Computed values

With GGA-PBEsol, we obtain for orthorhombic MgZr2O5 (Cmcm, No. 63) ((001) biaxial strain, ε = -1.5%) a longest Mg bond length in the first coordination shell of 2.255 Å and a (001) out-of-plane strain of 1.143 %. With GGA-PBE, we obtain for orthorhombic MgSiN2 ((001) biaxial strain, ε = -0.8%) a longest Mg bond length in the first coordination shell of 2.128 Å and a (001) out-of-plane strain of 0.445 %. With LDA, we obtain for orthorhombic BaMg14Ga (Amm2, No. 38) ((010) biaxial strain, ε = +0.5%) a longest Mg bond length in the first coordination shell of 3.454 Å and a (010) out-of-plane strain of -0.403 %. Calculations on orthorhombic MgPb2S2Se (Immm, No. 71) ((001) biaxial strain, ε = -3.6%) with GGA-PBE yield a longest Mg bond length in the first coordination shell of 2.838 Å and a (001) out-of-plane strain of 2.753 %.